Simulation summary

| Compound | Case | Method | Remark | Result |
|---|---|---|---|---|
| a-SiC:H (42 at.% H, Si40C44H60) | reaction Si-CH3 + H2O → Si-OH + CH4 of one molecule with one Si-CH3 bond, at one 1.89 Å bond picked for a low product, with the attacked Si bonded to 3 C and 1 Si, and the leaving C to 3 H and 1 Si at angles of 107°, 107° and 119° to the bond | PBE0-D3(BJ) on r2SCAN+rVV10 geometries | not checked against measurements; the glass is a bond-switching model | energy of the molecule beside the bond before it reacts (relative to the free gas and the empty glass) 0.47 eV |
| NH3* + F* -> NH2* + HF* on W (110) | - | r2SCAN+rVV10//rev-vdW-DF2 | the same calculation in rev-vdW-DF2 missed its lab check; a lower minimum lies just before the saddle | activation barrier from the separately adsorbed reactants 1.07 eV |
| reaction Mo((CH3)3CN)2(N(CH3)2)2* → Mo((CH3)3CN)(N(CH3)2)2* + (CH3)3CN* on Mo(110) precovered with 24.0 B per nm² | surface cell area 1.75 nm² | optB88-vdW//rev-vdW-DF2 | the same calculation in rev-vdW-DF2 missed its lab check on clean surfaces' barriers; the saddle has no imaginary mode on a rigid slab; the surface itself rearranges; the search may have missed a lower arrangement of the layer; DFT didn't follow the whole path | energy of the transition state relative to the gas-phase reactant -3.02 eV; energy of the transition state less that on the clean surface, both relative to the gas 1.22 eV |
| melt-quenched amorphous InGaZnO4 (quench rate 270 K/ps) | In atom (bonded to 5 O; 3.73 Å from the defect) at an O vacancy holding two H (charge +2; as one H on metal and a hydroxyl; the missing O was bonded to 2 In and 1 Ga; nearest metals Ga at 1.8 Å, In at 2.4 Å, Zn at 2.9 Å, In at 3.0 Å and In at 3.7 Å) | r²SCAN | such values missed their lab check, which had only other elements; a learned potential made the glass | quadrupole coupling C_Q of ¹¹⁵In 253 MHz; field-gradient asymmetry η 0.68 |